Calculated properties

Calculations on Mn3LiRb4Br12 (Im-3m) with r2SCAN+U+rVV10 yield an electric field gradient asymmetry η at the manganese nucleus of 0.00, a magnitude of the Mn quadrupole coupling constant of 21.5 MHz and a Mn NQR frequency ν_NQR (highest line) of 6.45 MHz.
Calculations on SnZn2Rh4Mg (R-3m) with DFT-r2SCAN yield an electric field gradient asymmetry η at the tin nucleus of 0.00.
Calculations on Cu3SbS4 (P-43m) with DFT-r2SCAN yield an electric field gradient asymmetry η at the sulfur nucleus of 0.00, a magnitude of the S quadrupole coupling constant of 26.3 MHz and a S NQR frequency ν_NQR (highest line) of 13.1 MHz.
Calculations on Na2MoO4 (Fd-3m) with DFT-r2SCAN yield an electric field gradient asymmetry η at the oxygen nucleus of 0.00, a magnitude of the O quadrupole coupling constant of 1.58 MHz and an O NQR frequency ν_NQR (highest line) of 0.473 MHz.
With r2SCAN+U, we obtain for Ru3MnCu3CaO12 (R-3) an electric field gradient asymmetry η at the manganese nucleus of 0.00, a magnitude of the Mn quadrupole coupling constant of 4.34 MHz, a Mn NQR frequency ν_NQR (highest line) of 1.30 MHz, an EFG tensor eigenvalue V_zz for Ru of 2.85 ×10²¹ V/m², an electric field gradient asymmetry η at the ruthenium nucleus of 0.66 and a magnitude of the Ru quadrupole coupling constant of 31.7 MHz.
Calculations on LiSrTeBr (R-3m) with r2SCAN+rVV10 yield an electric field gradient asymmetry η at the tellurium nucleus of 0.00, an EFG tensor eigenvalue V_zz for Br of -2.95 ×10²¹ V/m², an electric field gradient asymmetry η at the bromine nucleus of 0.00, a magnitude of the Br quadrupole coupling constant of 22.0 MHz and a Br NQR frequency ν_NQR (highest line) of 11.0 MHz.
With DFT-r2SCAN, we obtain for the 99Ru Mössbauer resonance in AlPtRuMn (F-43m) an electric field gradient asymmetry η at the ruthenium nucleus of 0.00.
Calculations on Rh2VMg (P4/mmm) with DFT-r2SCAN yield an electric field gradient asymmetry η at the rhodium nucleus of 0.31.
With DFT-r2SCAN, we obtain for AgIn2S4 (Fd-3m) an electric field gradient asymmetry η at the sulfur nucleus of 0.00, a magnitude of the S quadrupole coupling constant of 2.60 MHz and a S NQR frequency ν_NQR (highest line) of 1.30 MHz.
Calculations on Au2MgSrLi (I-4m2) with DFT-r2SCAN yield an electric field gradient asymmetry η at the magnesium nucleus of 0.00, a magnitude of the Mg quadrupole coupling constant of 0.892 MHz and a Mg NQR frequency ν_NQR (highest line) of 0.268 MHz.
With DFT-r2SCAN, we obtain for Ba2Sr9Ca (P4/mmm) an electric field gradient asymmetry η at the barium nucleus of 0.00.
With DFT-r2SCAN, we obtain for Cd3SrRb4F12 (Im-3m) an electric field gradient asymmetry η at the cadmium nucleus of 0.00.
Calculations on Co4Mn3Ti (Im-3m) with DFT-r2SCAN yield an electric field gradient asymmetry η at the cobalt nucleus of 0.00, a magnitude of the Co quadrupole coupling constant of 35.2 MHz and a Co NQR frequency ν_NQR (highest line) of 7.54 MHz.
With DFT-r2SCAN, we obtain for CaLaCuSi3 (Fmmm) an electric field gradient asymmetry η at the copper nucleus of 0.11, a magnitude of the Cu quadrupole coupling constant of 23.1 MHz and a Cu NQR frequency ν_NQR (highest line) of 11.6 MHz.
With r2SCAN+U, we obtain for cubic manganese hexafluorozirconate an electric field gradient asymmetry η at the fluorine nucleus of 0.00.
Calculations on MgRuIrO6 (P-31c) with DFT-r2SCAN yield an electric field gradient asymmetry η at the oxygen nucleus of 0.11, a magnitude of the O quadrupole coupling constant of 5.25 MHz and an O NQR frequency ν_NQR (highest line) of 1.57 MHz.
Calculations on TiVCrFe (P4mm) with DFT-r2SCAN yield an electric field gradient asymmetry η at the chromium nucleus of 0.00, a magnitude of the Cr quadrupole coupling constant of 8.64 MHz, a Cr NQR frequency ν_NQR (highest line) of 4.32 MHz, an EFG tensor eigenvalue V_zz for Fe of -2.63 ×10²¹ V/m² and an electric field gradient asymmetry η at the iron nucleus of 0.00.
Calculations on LiRbSbCl6 (P312) with r2SCAN+rVV10 yield an electric field gradient asymmetry η at the antimony nucleus of 0.00, a magnitude of the Sb quadrupole coupling constant of 4.85 MHz, a Sb NQR frequency ν_NQR (highest line) of 1.45 MHz, an EFG tensor eigenvalue V_zz for Cl of 17.1 ×10²¹ V/m², an electric field gradient asymmetry η at the chlorine nucleus of 0.17 and a magnitude of the Cl quadrupole coupling constant of 33.9 MHz.
With DFT-r2SCAN, we obtain for Sn3YBa4O12 (Im-3m) an electric field gradient asymmetry η at the tin nucleus of 0.00.
Calculations on K4CaU3O12 (Im-3m) with DFT-r2SCAN yield an electric field gradient asymmetry η at the uranium nucleus of 0.00.
With DFT-r2SCAN, we obtain for SnPd4MgSc2 (R-3m) an electric field gradient asymmetry η at the tin nucleus of 0.00.
Calculations on A-site-ordered perovskite Mn4Cu3TmO12 with r2SCAN+U yield an electric field gradient asymmetry η at the manganese nucleus of 0.00, a magnitude of the Mn quadrupole coupling constant of 11.4 MHz, a Mn NQR frequency ν_NQR (highest line) of 3.41 MHz, an EFG tensor eigenvalue V_zz for O of -7.77 ×10²¹ V/m², an electric field gradient asymmetry η at the oxygen nucleus of 0.89 and a magnitude of the O quadrupole coupling constant of 4.81 MHz.
Calculations on Mn4Be3Si3O12Te (P-43n) with r2SCAN+U yield an electric field gradient asymmetry η at the silicon nucleus of 0.00, an EFG tensor eigenvalue V_zz for O of -4.77 ×10²¹ V/m², an electric field gradient asymmetry η at the oxygen nucleus of 0.96, a magnitude of the O quadrupole coupling constant of 2.95 MHz, an O NQR frequency ν_NQR (highest line) of 0.786 MHz and an EFG tensor eigenvalue V_zz for Te of 0.017 ×10²¹ V/m².
Calculations on SrBa4B3N6 (Im-3m) with DFT-r2SCAN yield an electric field gradient asymmetry η at the boron nucleus of 0.00, a magnitude of the B quadrupole coupling constant of 3.32 MHz, a B NQR frequency ν_NQR (highest line) of 1.66 MHz, an EFG tensor eigenvalue V_zz for N of -0.50 ×10²¹ V/m², an electric field gradient asymmetry η at the nitrogen nucleus of 0.00 and a magnitude of the N quadrupole coupling constant of 0.245 MHz.